First-principles data

Compound & Symmetry & Case & Theory & Remark & Smallest-magnitude principal value of the ¹¹⁵In hyperfine tensor [MHz] & ¹¹⁵In A-tensor principal component (middle in magnitude) [MHz] & Largest-magnitude principal value of the ¹¹⁵In hyperfine tensor [MHz] \\
\hline
bixbyite diindium trioxide & Ia-3 & defect pair of a fluorine atom occupying an oxygen lattice site and an indium vacancy, charge -1, spin 1/2, on the In site with 6 O at a mean 2.19 Å, about C1 symmetry, nucleus: In with 6 O at 2.11 to 2.27 Å, 2.27 Å from the atom with the most spin & HSE06 & this charge is never the stable one; the isotropic part lacks core polarization & -57.1 & -59.3 & -65.4 \\
indium gallium zinc oxide & P2/m & gallium vacancy, Ga and Zn ordered in rows, charge 0, spin 1/2, about C1 symmetry, nucleus: In with 6 O at 2.13 to 2.22 Å, 4.74 Å from the atom with the most spin & HSE06 & the state is in doubt; the isotropic part lacks core polarization & -6.79 & -6.94 & -7.49 \\